DFT results

Calculations on an O atom (bonded to 1 In, 1 Ga and 2 Zn; to 1 In, 1 Ga and 1 Zn without the defect; 3.95 Å from the defect) at an O vacancy holding one H (charge +1; as H on metal; the missing O was bonded to 2 In and 2 Zn; nearest metals In at 1.9 Å, Zn at 2.5 Å, In at 2.6 Å, Zn at 3.0 Å and Zn at 3.4 Å) in amorphous In-Ga-Zn oxide (In:Ga:Zn = 1:1:2) with LAK on r2SCAN geometries (remark: such values missed their lab check; a learned potential made the glass) yield a quadrupole coupling C_Q of ¹⁷O of -2.56 MHz.
Calculations on an O atom (neighbours In at 2.10 Å (which has 6 O), In at 2.13 Å (5 O), In at 2.20 Å (6 O), In at 2.48 Å (6 O); 2.49 Å from the defect) at interstitial H (charge -1; as H on metal; nearest metals In at 1.8 Å, In at 2.0 Å, Ga at 2.8 Å, In at 3.0 Å and Ga at 3.7 Å) in amorphous In-Ga oxide (In:Ga = 3:1) with r2SCAN ΔSCF (remark: not checked against measurements; a learned potential made the glass; usually not the lowest form at this charge; without the cell's charged background, about 0.2 eV higher per unit of positive charge) yield a core-level O 1s binding-energy shift (relative to its element's mean in the defect-free film) of -0.65 eV.
Calculations on the gas-phase dissociation MnMe(CO)2 → Mn(CO)2 + CH3 with PBE0-D3(BJ)//ωB97X-D3(BJ) (remark: not checked against measurements) yield a bond dissociation energy at 0 K of 2.04 eV.
With a collision-limit estimate on PBE0-D3(BJ) with Lindemann falloff, we obtain for the gas-phase reaction CH3CH(CH3)NCHCHNC(CH2)CH3 → CH3C(CH2)NCHCHNC(CH3)CH3 + H (remark: not checked against measurements) a log10 of an upper bound on the rate constant in s⁻¹ (300 °C, in 100 Pa of N2) of -10.1.
With r²SCAN, we obtain for an O atom (bonded to 1 In, 1 Ga and 1 Zn at 1.82 to 2.06 Å) in amorphous phase of InGaZnO4 (3 K/ps quench) (defect-free, melt-quenched sample 2) (remark: such values missed their lab check; a learned potential made the glass) a quadrupole coupling C_Q of ¹⁷O of 3.68 MHz and a field-gradient asymmetry η of 0.15.
Calculations on F on the O site in alpha-quartz silicon(IV) oxide [P3221] (net magnetization 1 μB (q = 0), 0 μB (q = -1), metastable geometry for q = 0) with HISS + one-dimensional multiphonon theory with HSE06 coupling (remark: one charge is never the lowest (negative U); it has rearranged away from the named sites; one vibration describes it poorly; near or past the s-wave limit, so it only shows fast capture; such values missed their lab check badly, and real capture can be far faster) yield a direct multiphonon capture cross-section at 300 K (electron capture at charge 0) of 3e-13 cm².
Calculations on the gas-phase reaction [InPh3]2 → 2 InPh3 with a collision-limit estimate on ωB97M-V//PBE0-D3(BJ) (remark: not checked against measurements) yield a log10 of an upper bound on the high-pressure rate constant in s⁻¹ (200 °C) of 8.4, a log10 of an upper bound on the high-pressure rate constant in s⁻¹ (300 °C) of 10.4 and a log10 of an upper bound on the high-pressure rate constant in s⁻¹ (400 °C) of 11.8.
Calculations on a wurtzite Ga0.67Sc0.33N(0001) thin-film capacitor with its top and bottom Al(111) electrodes shorted together (8 cation planes thick, ordered alloy with zigzag chains of the rarer cation, fcc Al strained to fit the film, single domain) with r2SCAN+rVV10 (remark: not checked against measurements; an electrode reconstructed; an interface reacted) yield an out-of-plane zero-field polarization of the structure in the film's middle (counted from the layered hexagonal structure) of 116.8 μC/cm², an electric displacement field in the film's middle of 117.6 μC/cm² and an out-of-plane strain in the film's middle (relative to the bulk at the same in-plane lattice) of 0.2 %.